Relaxed structures from a DFT study of an N vacancy near the interface of SiO2 on Si3N4

They can include metastable forms and reference structures, such as a clean host or a free molecule. Learned potentials proposed many of the starting structures, and made any amorphous part.

A periodic cell (H11N80O75Si97, net moment 1 μB), relaxed in HSE06:
263
Lattice="11.3 0 0 0 11.3 0 0.0291 0.0511 25.4063" pbc="T T T"
O 6.324 10.144 0.118
Si 6.889 8.623 0.216
N 1.82 6.488 0.344
Si 3.237 9.741 0.298
O 10.511 10.582 0.326
O 9.002 5.931 0.373
N 10.739 7.876 0.425
Si 9.668 2.255 0.7
O 5.011 5.928 0.79
N 4.217 8.376 0.789
O 11.116 2.955 0.946
N 1.702 9.277 0.881
Si 1.183 2.028 1.065
Si 6.143 4.806 1.088
N 3.807 11.152 1.079
N 8.334 3.1 1.288
Si 3.504 3.839 1.317
Si 5.54 10.913 1.267
Si 10.033 6.627 1.403
N 6.302 1.039 1.605
O 2.586 2.549 1.68
N 5.112 3.518 1.718
N 9.3 0.879 1.845
N 6.656 7.964 1.803
Si 10.649 11.126 1.883
N 11.228 5.516 1.988
Si 1.547 6.143 1.961
Si 7.806 1.601 2.071
N 0.702 0.885 2.215
N 2.74 4.975 2.324
Si 5.061 8.417 2.347
N 7.136 5.285 2.427
Si 1.337 9.198 2.576
Si 5.549 2.158 2.706
Si 8.065 3.897 2.798
N 5.236 10.054 2.78
Si 7.426 6.93 2.933
N 9.179 7.119 2.887
N 11.017 9.779 2.866
Si 3.789 11.021 2.869
H 10.307 9.059 2.951
N 1.5 7.547 3.075
N 7.102 2.55 3.401
Si 11.01 4.615 3.437
H 3.667 6.864 3.429
N 2.419 10.186 3.507
N 4.343 1.262 3.611
N 0.907 3.423 3.721
N 9.526 3.844 3.724
N 4.432 7.481 3.653
Si 0.739 1.696 3.827
Si 2.408 4.237 3.827
H 9.751 1.809 4.132
N 10.525 1.283 4.502
Si 9.691 6.715 4.516
N 11.189 5.985 4.626
N 6.855 7.377 4.556
N 2.429 5.651 4.724
Si 1.367 6.906 4.713
N 2.002 1.146 4.881
N 3.476 3.526 4.955
Si 3.561 1.867 5.07
N 8.478 5.552 5.095
Si 5.266 7.21 5.125
Si 1.934 10.724 5.093
H 7.489 2.45 5.159
Si 9.082 4.022 5.445
N 0.41 10.437 5.748
Si 10.379 0.318 5.849
N 9.305 7.777 5.825
N 8.124 2.703 5.926
Si 3.333 4.972 5.942
Si 7.821 6.847 5.893
N 4.872 5.687 5.999
H 5.581 10.719 6.126
N 1.884 7.661 6.206
N 3.072 10.135 6.252
N 9.011 10.684 6.285
H 10.884 4.994 6.398
N 5.087 8.295 6.5
N 4.207 1.53 6.641
N 10.205 4.293 6.667
Si 3.374 8.505 6.777
Si 4.368 11.112 6.839
Si 9.371 9.081 6.877
N 10.822 0.834 7.4
N 2.342 5.098 7.386
Si 5.81 5.267 7.388
N 7.022 6.545 7.352
Si 7.485 2.479 7.49
N 6.07 3.544 7.533
Si 0.471 10.661 7.47
Si 1.866 6.738 7.73
N 7.745 9.149 7.699
Si 8.05 10.88 7.73
N 6.855 0.835 7.79
Si 6.365 8.133 7.774
N 10.825 9.283 7.944
Si 4.694 2.55 8.029
N 0.589 3.141 8.333
Si 10.261 3.782 8.264
N 3.199 7.654 8.292
N 1.685 0.251 8.397
N 8.905 2.72 8.508
N 4.346 10.783 8.535
Si 0.519 1.49 8.58
Si 1.993 3.998 8.665
N 4.926 5.488 8.834
N 3.257 2.929 8.946
N 0.608 6.919 8.914
Si 5.733 0.381 9.1
N 8.869 11.169 9.22
Si 0.276 8.567 9.279
Si 4.328 6.982 9.399
N 5.66 8.083 9.355
Si 2.821 10.822 9.471
Si 9.311 1.496 9.645
N 5.309 1.924 9.575
N 10.227 4.853 9.602
H 5.363 4.967 9.586
N 1.733 9.488 9.876
N 10.977 1.356 10.099
N 1.736 4.844 10.144
H 9.356 4.911 10.107
Si 0.261 5.737 10.196
N 6.435 10.626 10.198
Si 3.839 2.222 10.449
Si 5.769 9.137 10.663
Si 7.977 11.148 10.675
N 10.848 8.682 10.835
N 3.373 0.541 10.88
N 8.264 1.554 10.986
N 3.861 6.557 11.01
H 8.759 7.034 11.05
Si 2.961 5.05 11.303
Si 1.062 9.287 11.436
N 4.245 9.291 11.5
Si 0.237 1.045 11.674
N 3.671 3.472 11.684
N 11.167 6.283 11.829
Si 9.935 7.553 11.764
O 6.745 8.735 11.913
Si 3.669 7.807 12.217
Si 4.083 10.881 12.214
N 0.72 10.737 12.251
N 8.354 10.761 12.315
N 1.958 8.112 12.395
Si 8.674 1.175 12.586
O 2.255 5.462 12.717
N 10.314 1.595 12.803
Si 1.162 6.648 12.911
N 5.663 11.157 12.9
O 5.321 4.865 13.045
Si 6.979 9.982 12.961
Si 4.274 3.638 13.341
N 9.499 8.181 13.308
O 3.061 10.962 13.483
H 10.122 8.927 13.6
O 7.61 1.678 13.704
N 4.516 7.337 13.731
O 5.045 2.302 13.751
O 7.298 6.797 13.771
Si 1.477 10.77 13.781
Si 5.8 6.15 13.91
Si 6.095 1.134 13.972
Si 11.136 1.923 14.233
O 0.853 3.174 14.253
Si 8.211 7.996 14.431
O 0.944 6.867 14.514
O 0.767 0.645 14.601
O 3.278 3.864 14.646
N 7.178 9.415 14.586
O 1.191 9.482 14.693
O 5.985 5.42 15.342
Si 4.064 8.047 15.273
Si 1.689 8.082 15.347
O 10.037 2.146 15.363
O 4.564 9.591 15.37
O 6.063 0.473 15.454
Si 1.936 3.386 15.454
Si 6.045 10.163 15.722
O 8.87 7.808 15.902
O 2.184 1.979 16.274
O 1.211 4.444 16.496
O 4.924 7.358 16.511
Si 5.936 6.108 16.786
Si 10.087 1.955 16.949
O 10.098 5.767 16.899
O 1.174 8.115 16.883
Si 8.97 6.884 17.231
O 8.624 1.415 17.291
O 6.201 9.992 17.338
Si 1.579 0.925 17.4
O 11.272 0.967 17.392
O 7.414 6.406 17.405
O 1.905 10.608 17.439
Si 11.201 4.715 17.461
O 10.368 3.354 17.674
O 5.254 5.032 17.726
Si 1.271 9.23 18.067
O 4.651 2.692 18.368
O 7.208 3.262 18.567
O 9.444 7.591 18.622
O 11.077 9.587 18.592
Si 7.863 1.783 18.651
Si 5.711 3.865 18.719
Si 5.789 10.75 18.718
O 4.302 0.077 18.831
O 2.217 1.541 18.753
O 6.701 0.742 18.906
O 0.366 5.184 18.925
Si 3.778 1.582 19.154
O 2.122 8.484 19.249
Si 9.925 8.885 19.489
O 8.957 1.553 19.805
O 8.564 9.702 19.786
O 6.022 9.809 20.019
O 5.685 4.604 20.15
O 3.837 6.592 20.198
Si 0.675 5.012 20.499
Si 2.511 7.497 20.49
O 3.871 2.119 20.67
O 1.796 3.851 20.66
O 1.308 6.466 20.905
Si 7.381 9.853 20.903
O 10.592 8.792 20.984
Si 4.82 5.617 21.063
Si 8.937 1.001 21.321
O 10.633 4.566 21.347
Si 3.077 3.273 21.471
O 10.235 0.086 21.623
O 7.656 11.314 21.599
O 2.903 8.447 21.75
O 3.941 4.566 21.934
O 5.805 6.512 21.956
O 7.326 8.672 22.008
O 8.946 2.409 22.125
Si 10.839 9.968 22.106
O 1.121 10.256 22.329
Si 10.038 3.554 22.507
O 2.625 2.488 22.781
Si 6.827 7.372 22.859
O 11.282 2.681 23.022
Si 2.192 9.222 22.962
O 8.095 6.447 23.268
O 10.157 9.457 23.477
Si 1.404 2.952 23.692
O 9.358 4.325 23.757
O 1.448 4.628 23.765
O 1.284 8.168 23.798
O 3.69 6.542 24.002
O 3.216 9.858 24.056
N 6.128 7.774 24.373
Si 8.339 5.361 24.456
Si 2.551 5.509 24.581
H 9.58 1.803 24.742
O 1.533 1.892 24.912
O 6.931 4.76 25.029
Si 4.722 7.164 25.123
Si 9.978 9.268 25.068
O 3.366 4.239 25.177
O 8.458 8.885 25.316
Si 1.096 8.004 25.387

A periodic cell (H22N161O150Si194, net moment 1 μB), relaxed in HSE06:
527
Lattice="11.3 11.3 0 -11.3 11.3 0 0.0291 0.0511 25.4063" pbc="T T T"
O 6.309 10.141 0.132
O -4.989 10.15 0.133
Si -4.423 8.63 0.231
Si 6.871 8.62 0.234
N 1.8 6.482 0.346
Si -8.082 9.736 0.304
Si 3.228 9.735 0.309
O -0.804 10.591 0.336
O 10.503 10.579 0.32
O -2.299 5.926 0.369
N -0.575 7.881 0.432
O -2.292 17.201 0.368
N 1.806 17.782 0.355
N -0.575 19.165 0.436
Si -1.648 2.262 0.696
Si -1.658 13.551 0.707
O 4.997 5.919 0.794
N -7.097 8.378 0.804
N 4.2 8.369 0.805
O 5.005 17.231 0.793
N 1.687 9.279 0.881
O -0.211 14.253 0.95
N 1.685 20.567 0.885
O -0.199 2.956 0.952
Si 1.166 2.026 1.064
N -7.516 11.149 1.086
N 3.794 11.149 1.087
Si 1.162 13.334 1.069
Si -5.169 16.096 1.083
Si 6.135 16.11 1.092
N -2.978 3.106 1.298
Si 3.486 3.836 1.326
Si -5.784 10.914 1.277
Si 5.526 10.912 1.28
N -2.997 14.392 1.29
Si 3.491 15.142 1.327
Si -1.284 6.633 1.41
Si -1.28 17.911 1.408
N -5.025 12.34 1.62
N 6.288 12.339 1.613
O -8.733 13.846 1.684
O 2.567 13.853 1.681
N -6.206 14.814 1.725
N 5.101 14.821 1.724
N -4.66 7.971 1.819
N 6.636 7.959 1.818
N 9.281 12.177 1.821
Si -0.669 11.131 1.893
Si 10.633 11.127 1.877
N -2.023 12.178 1.858
N -0.092 5.521 2.002
Si 1.53 6.14 1.965
N -0.082 16.808 2
Si 1.535 17.442 1.975
Si -3.52 12.898 2.081
Si 7.794 12.904 2.073
N 0.694 0.878 2.209
N 0.68 12.194 2.226
N 2.718 4.967 2.333
N 2.731 16.276 2.338
N -4.178 5.294 2.438
Si -6.255 8.424 2.366
Si 5.043 8.413 2.362
N -4.18 16.577 2.422
Si 1.319 9.201 2.577
Si 1.315 20.494 2.581
Si -5.775 13.458 2.723
Si 5.536 13.459 2.712
Si -3.252 3.903 2.805
N -6.083 10.062 2.794
N 5.217 10.051 2.793
Si -3.254 15.191 2.802
N -2.138 7.135 2.895
H -1.01 9.061 2.948
N -0.3 9.781 2.872
Si -7.533 11.023 2.881
Si 3.772 11.021 2.877
Si -3.895 18.215 2.937
N -2.141 18.393 2.894
N -0.307 21.075 2.853
Si -3.892 6.94 2.954
H -1.017 20.359 2.951
N 1.484 7.55 3.069
N 1.482 18.845 3.093
H 3.641 6.86 3.429
N -4.219 13.848 3.413
N 7.089 13.851 3.405
Si -0.305 15.903 3.446
Si -0.313 4.63 3.455
N -8.9 10.181 3.513
N 2.397 10.191 3.512
H 3.639 18.197 3.473
N -6.984 12.567 3.634
N 4.326 12.564 3.614
N 0.876 3.424 3.734
N -1.802 3.87 3.745
N -6.881 7.499 3.685
N 4.409 7.471 3.66
N 0.898 14.722 3.734
N -1.79 15.123 3.723
Si 0.72 1.69 3.819
Si 2.381 4.234 3.84
Si 0.719 12.998 3.84
Si 2.397 15.54 3.841
H -1.551 1.904 4.13
H -1.578 13.065 4.11
N -0.822 1.277 4.433
Si -1.629 6.751 4.531
N -0.796 12.582 4.519
Si -1.635 17.979 4.521
N -0.134 6.008 4.639
N 6.831 7.342 4.562
N -4.461 7.416 4.577
N -0.125 17.273 4.637
N 2.413 5.662 4.718
Si 1.35 6.92 4.709
N 2.419 16.952 4.744
Si 1.351 18.203 4.735
N -9.333 12.433 4.896
N 1.986 12.451 4.891
N 3.424 3.519 4.992
N 3.474 14.83 4.962
N -2.849 5.598 5.106
Si 5.241 7.182 5.128
Si -9.391 10.708 5.098
Si 1.912 10.73 5.098
Si -7.773 13.156 5.105
Si 3.549 13.17 5.074
N -2.848 16.809 5.1
Si -6.042 7.232 5.157
H -3.888 13.744 5.204
H 7.483 13.768 5.158
Si -2.25 15.276 5.446
Si -2.252 4.067 5.46
N 0.346 21.697 5.666
N -2.01 7.821 5.848
N 0.387 10.442 5.759
Si 10.309 11.588 5.753
N -2.029 19.029 5.829
Si -3.494 6.893 5.92
Si -0.949 11.627 5.875
N 8.118 14.024 5.924
Si -3.51 18.1 5.896
Si 3.292 4.983 5.955
N 4.85 5.658 6.012
N -3.244 13.991 5.963
Si 3.342 16.275 5.951
N 4.881 16.992 6.006
H 5.577 10.714 6.107
N 1.856 7.701 6.188
N 3.067 10.154 6.246
N 8.964 10.632 6.22
N 1.879 18.951 6.237
N -8.235 10.12 6.253
N -2.336 10.724 6.34
H -0.401 16.218 6.338
H -0.491 5.084 6.434
H -5.756 10.67 6.447
N 5.063 8.279 6.491
N -6.222 8.286 6.565
N 4.211 12.837 6.639
N -1.088 15.535 6.632
N -1.153 4.366 6.695
N -7.138 12.822 6.688
Si -7.936 8.5 6.816
Si 3.356 8.522 6.763
Si 4.373 11.119 6.83
Si -1.957 9.116 6.921
Si -1.983 20.342 6.856
Si -7.036 11.119 6.983
N -0.578 0.833 7.301
N 2.258 5.169 7.359
N -4.278 6.572 7.389
N -0.471 12.144 7.412
N 2.363 16.392 7.404
Si -5.527 16.553 7.421
Si 5.82 16.582 7.399
N -4.308 17.823 7.36
Si 0.351 21.922 7.375
Si 0.472 10.671 7.478
Si 7.491 13.784 7.49
N 6.08 14.855 7.537
Si -3.849 13.78 7.55
N -5.26 14.828 7.645
Si 1.818 6.797 7.719
N 7.71 9.136 7.68
Si 8.029 10.866 7.679
Si 6.336 8.118 7.764
N -3.579 9.17 7.758
Si -3.306 10.905 7.794
N 6.857 12.136 7.764
Si 1.875 18.027 7.757
Si -4.954 8.145 7.861
N -4.516 12.164 7.94
N -0.533 20.55 7.928
N -0.486 9.312 7.973
Si 4.713 13.851 8.028
Si -6.654 13.841 8.091
N -9.691 11.501 8.154
Si -1.026 15.064 8.237
N 0.557 3.156 8.282
Si -1.068 3.807 8.271
N 3.164 7.693 8.284
N 0.61 14.44 8.314
N 3.197 18.946 8.337
Si 0.506 1.488 8.41
N 1.703 11.554 8.397
N -2.388 2.713 8.505
N 4.367 10.784 8.525
N -2.388 14.017 8.505
Si 1.929 4.07 8.625
Si 0.54 12.794 8.578
N -7.113 10.836 8.709
Si 2.013 15.284 8.671
N 4.872 5.516 8.837
N 4.951 16.807 8.846
N 0.579 6.955 8.929
N -8.074 14.378 8.871
N 0.611 18.213 8.932
N 3.283 14.221 8.96
Si 5.757 11.674 9.091
N 8.88 11.14 9.152
N -2.439 11.19 9.25
Si -5.671 11.673 9.244
N 5.637 8.091 9.344
Si 0.277 8.605 9.307
Si 0.242 19.864 9.279
Si 4.287 7.011 9.395
Si -8.734 10.961 9.446
Si 4.334 18.279 9.445
N -5.667 8.13 9.475
Si 2.85 10.827 9.47
N -1.089 4.867 9.621
Si 9.379 12.744 9.574
N 5.349 13.223 9.567
N -1.067 16.137 9.571
H -6.053 16.264 9.598
H 5.381 16.276 9.595
Si -1.969 12.811 9.65
N -6.252 13.158 9.713
N 1.757 9.504 9.886
N 1.676 20.825 9.861
N -0.244 1.264 9.969
N 1.695 4.859 10.148
N -0.3 12.66 10.092
H -1.941 16.19 10.071
H -1.947 4.878 10.151
Si 0.238 5.766 10.209
N 6.476 10.622 10.184
N 1.737 16.108 10.159
Si 0.262 17.007 10.19
N -4.882 10.646 10.309
Si -7.79 13.6 10.416
Si 3.884 13.506 10.452
Si 8.037 11.124 10.636
Si 5.809 9.129 10.656
Si -3.316 11.202 10.708
N -8.934 12.283 10.684
N -0.424 8.733 10.869
Si -5.471 9.136 10.854
N 3.44 11.827 10.878
N -0.417 19.937 10.865
N 3.828 6.577 11.006
N 8.403 12.813 10.96
N -3.011 12.917 10.999
N 3.886 17.759 11.033
H -2.527 18.304 11.016
H -2.512 7.08 11.069
Si 2.92 5.082 11.32
Si 2.954 16.279 11.33
Si 0.581 0.825 11.377
Si 1.102 9.322 11.453
N 4.303 9.29 11.52
Si 1.144 20.475 11.452
Si 0.329 12.384 11.647
N 3.724 14.736 11.703
N -7.696 14.808 11.689
N -0.12 6.317 11.843
Si -1.333 7.592 11.78
N -0.149 17.518 11.824
Si -1.357 18.805 11.754
O 6.821 8.709 11.871
N -6.881 9.153 11.91
O -4.31 8.768 11.961
Si 3.696 7.816 12.225
N 8.498 10.693 12.247
Si 4.183 10.887 12.219
Si -7.563 7.606 12.31
N -10.418 10.635 12.265
N -2.728 10.829 12.294
N 0.804 10.786 12.258
N 1.989 8.148 12.414
N 2.011 19.274 12.387
Si 8.947 12.397 12.503
N -0.633 1.502 12.61
Si -2.486 12.552 12.57
O 2.242 5.493 12.746
O 2.24 16.683 12.748
N -0.857 12.998 12.775
Si 1.173 6.694 12.93
Si 7.103 9.948 12.919
N 5.799 11.136 12.861
Si 1.136 17.865 12.915
Si -3.976 9.978 13.036
O 5.557 16.033 12.988
O -5.913 16.155 12.98
N -5.344 11.082 13.06
N -1.711 8.195 13.343
Si -6.786 10.212 13.325
Si -6.924 14.893 13.27
Si 4.432 14.878 13.32
N -1.774 19.453 13.288
O 3.164 11.013 13.486
O -8.136 11.078 13.535
H -1.239 20.295 13.472
H -1.09 8.95 13.617
O 7.859 12.887 13.634
O -6.078 13.581 13.63
N 4.56 7.317 13.719
O -3.504 13.023 13.742
O 5.239 13.557 13.696
N -6.684 7.044 13.76
Si -9.694 10.698 13.803
Si 1.576 10.821 13.781
O -3.96 18.066 13.781
Si -5.32 5.974 13.937
Si 5.838 6.12 13.887
O -3.882 6.777 13.906
Si 6.313 12.408 13.908
Si -5.006 12.467 14.01
Si -0.005 1.814 14.143
O 1.036 3.041 14.218
Si -0.047 13.295 14.217
O 1.003 14.515 14.233
Si -3.037 19.262 14.429
O 0.975 6.927 14.532
Si -2.935 7.98 14.525
O 0.798 18.119 14.493
O 3.434 3.776 14.616
N 7.271 9.398 14.555
O -10.465 11.817 14.635
O 0.854 11.998 14.586
O 3.446 15.117 14.635
N -3.817 9.464 14.671
O 1.295 9.542 14.709
O 1.411 20.668 14.664
N -6.539 9.527 14.912
O -1.184 2.055 15.199
O -5.128 5.176 15.344
Si -6.851 7.898 15.25
Si 4.14 8.05 15.258
O 4.657 9.593 15.319
O -1.139 13.547 15.348
O -5.301 16.678 15.317
Si 2.111 3.277 15.423
Si 1.76 8.126 15.352
O 6.233 11.768 15.401
Si 2.076 14.696 15.447
Si 1.46 19.268 15.448
O -5.088 11.83 15.511
Si -5.115 10.184 15.655
Si 6.137 10.165 15.68
O 2.981 18.892 15.822
O -2.37 19.081 15.894
O -2.24 7.806 15.974
O -8.972 13.169 16.248
O -5.737 7.401 16.344
O 2.288 13.283 16.267
O 1.43 4.358 16.461
O 5.015 7.358 16.485
O 1.32 15.748 16.489
Si -5.016 5.987 16.731
Si -1.155 1.967 16.804
O -0.844 5.84 16.827
Si 5.995 6.079 16.759
O 1.249 8.155 16.888
Si -1.123 13.288 16.925
O -1.124 17.05 16.895
O 0.758 19.486 16.88
Si -2.055 6.819 17.238
O -2.6 12.765 17.232
O 8.674 12.803 17.214
Si -2.264 18.159 17.224
O 0.017 0.991 17.31
O -3.527 6.132 17.346
O -5.199 9.949 17.266
O 6.242 9.999 17.304
O 0.042 12.267 17.345
Si 0.114 4.67 17.391
O -9.416 10.554 17.448
Si -9.679 12.181 17.376
Si 1.65 12.245 17.394
O -3.817 17.653 17.368
O -0.855 3.392 17.459
O 1.977 10.631 17.474
Si 0.001 16.016 17.454
O -0.817 14.653 17.7
O -6.001 16.325 17.716
O 5.433 16.438 17.764
Si 1.333 9.252 18.085
Si 1.156 20.526 18.079
O -6.644 13.997 18.394
O 4.685 14.089 18.371
O -0.165 9.595 18.616
Si -3.396 13.062 18.589
Si 7.936 13.105 18.606
O -4.075 14.532 18.556
O 7.266 14.58 18.613
O -1.817 18.887 18.616
O -1.684 7.508 18.668
Si -5.504 10.728 18.659
Si 5.827 10.787 18.667
O -9.073 12.814 18.74
O 2.259 12.896 18.744
Si -5.562 15.157 18.718
Si 5.782 15.22 18.749
O -0.267 20.985 18.704
O -6.975 11.377 18.831
O 4.358 11.462 18.761
O -4.539 11.986 18.773
O 6.778 12.051 18.825
O 0.502 5.044 18.899
O 0.447 16.508 18.915
Si 3.823 12.95 19.133
Si -7.515 12.872 19.16
O 2.044 19.704 19.185
O 2.173 8.486 19.262
Si -1.294 8.849 19.51
Si -1.406 20.178 19.525
O -2.695 9.613 19.767
O 8.517 9.664 19.796
O -2.317 12.813 19.753
O 9.024 12.823 19.756
O -5.239 9.783 19.951
O 5.994 9.861 19.991
O -5.575 15.904 20.146
O 3.854 6.566 20.217
O 5.705 15.93 20.189
O 3.815 17.891 20.198
Si 0.722 4.971 20.492
Si 2.533 7.481 20.495
Si 0.686 16.305 20.499
Si 2.477 18.786 20.472
O 1.836 3.821 20.716
O -7.42 13.375 20.689
O 3.905 13.444 20.667
O 1.801 15.141 20.669
O 1.318 6.447 20.869
Si -3.894 9.819 20.858
Si 7.338 9.875 20.901
O 1.296 17.755 20.941
O -0.65 8.783 21.012
O -0.756 20.054 21.024
Si 4.85 5.596 21.072
Si 4.805 16.935 21.077
O -0.645 4.558 21.316
Si -2.345 12.283 21.277
Si 8.945 12.302 21.285
O -0.673 15.851 21.314
Si 3.12 3.239 21.507
O -3.625 11.29 21.531
Si 3.086 14.574 21.478
O 7.638 11.347 21.56
O -1.048 11.379 21.607
O 10.211 11.363 21.631
O 2.861 19.77 21.712
O 2.902 8.425 21.766
O 4 4.527 21.95
O 3.933 15.876 21.946
O -5.53 6.544 21.975
O 5.818 6.504 21.969
O -3.983 8.672 21.997
O 7.263 8.709 22.022
O -2.344 2.419 22.074
Si -0.439 9.974 22.122
O -2.351 13.694 22.075
Si -0.493 21.246 22.125
O 1.086 21.545 22.349
O 1.141 10.268 22.354
Si -1.255 3.558 22.481
Si -1.274 14.847 22.478
O -8.645 13.771 22.822
O 2.62 13.782 22.782
Si -4.487 7.387 22.867
Si 6.814 7.39 22.873
O -0.013 2.683 23.004
Si -9.131 9.211 22.96
Si 2.197 9.212 22.974
O -0.029 13.988 23.018
O -3.222 6.453 23.27
O -3.203 17.784 23.284
O -1.144 9.475 23.486
O -1.178 20.739 23.494
Si 1.405 2.946 23.689
O -1.95 4.332 23.724
Si 1.395 14.252 23.688
O -1.981 15.621 23.711
O 1.446 4.625 23.756
O 1.275 8.165 23.802
O 1.443 15.928 23.766
O 1.272 19.448 23.799
O 3.677 6.539 24.009
O 3.677 17.85 24.012
O -8.103 9.841 24.058
O 3.225 9.842 24.067
Si -2.966 5.361 24.449
N -5.183 7.787 24.384
N 6.112 7.776 24.388
Si -2.971 16.664 24.444
Si 2.538 5.506 24.586
Si 2.541 16.81 24.588
H -1.739 1.832 24.73
H -1.745 13.1 24.747
O 1.507 1.888 24.912
O 1.513 13.199 24.915
O -4.372 4.761 25.033
O -4.381 16.066 25.021
Si -6.588 7.17 25.132
Si 4.707 7.16 25.134
Si -1.333 9.277 25.076
Si -1.339 20.559 25.086
O 3.349 4.236 25.186
O 3.358 15.543 25.186
O -2.854 8.892 25.322
Si 1.081 8.003 25.391
O 8.444 8.877 25.354
Si 1.08 19.294 25.39
